Formula	Space group	Case	Method	Result
Cs2CaSnO4	P2/m	-	DFT-PBEsol	computed smallest direct gap 2.053 eV
RbLi2BrCl2	Immm	+0.8% uniaxial strain along [010]	hybrid DFT (HSE06)	electron band mass 0.40 m₀